Computed values

* Al4Cu2Ir (Cmmm): vdW-DF3-opt1 ΔHf -0.48 eV per atom
* CuCa2Si (Fm-3m): PET-OMAD-S (machine-learned potential) ΔHf -0.23 eV per atom
* MoMg2O5 (Cmcm): r²SCAN ΔHf -2.51 eV per atom
* SnSr6S8 (Fm-3m): HSE (remark: doubtful: it includes the strain energy of another functional's geometry) ΔHf -1.92 eV per atom
* SnAgSb (P4/nmm): r²SCAN-L (remark: doubtful: it includes the strain energy of another functional's geometry) ΔHf 0.13 eV per atom
* GaPtSi (F-43m): RPA@r²SCAN ΔHf -0.48 eV per atom
* InSe3 (P1): rVV10 ΔHf -0.24 eV per atom
* CaLaSi2 (Amm2): r²SCAN ΔHf -0.70 eV per atom
* Ca3Sr2La (P4/mmm): MS-PBEl (remark: doubtful: it includes the strain energy of another functional's geometry) ΔHf 0.09 eV per atom
* InSc2YN4 (P4/mmm): r²SCAN ΔHf -1.52 eV per atom
* HgK2Br2Cl2 (C2/m): SOGGA (remark: doubtful: it includes the strain energy of another functional's geometry) ΔHf -1.32 eV per atom
* Cu5Ag (P4/mmm): HSE ΔHf 0.04 eV per atom
* K2CdTe2 (Ibam): r²SCAN+SOC ΔHf -1.04 eV per atom
* InLaSb2Te6 (Imm2): HSE ΔHf -0.41 eV per atom
* HfTiZr2N4 (I4/mmm): SevenNet-0 (machine-learned potential) ΔHf -1.73 eV per atom
* W2CrS4Se2 (P3m1): rVV10 ΔHf -0.72 eV per atom
* Zr3Si4C7 (R3m): GGA-PBEsol ΔHf -0.03 eV per atom
* Ta3HfCN3 (P3m1): HSE (remark: doubtful: it includes the strain energy of another functional's geometry) ΔHf -1.18 eV per atom
* GaAlTi6C2 (Fm-3m): HSE (remark: doubtful: it includes the strain energy of another functional's geometry) ΔHf -0.70 eV per atom
* Ir5TiP (P4/mmm): GGA-PBEsol ΔHf -0.58 eV per atom
* Ag2PS3 (Imm2): MACE-MPA-0 (machine-learned potential) ΔHf -0.14 eV per atom
* Sr2CaAl (P4mm): SevenNet-0 (machine-learned potential) (remark: doubtful: it relaxed to a cell whose proportions differ from the given one's by over 8%) ΔHf -0.06 eV per atom
* Co4YMg (F-43m): r²SCAN+rVV10 ΔHf -0.08 eV per atom
* AlInPdBa (R3m): rMS-RPBEl ΔHf -0.52 eV per atom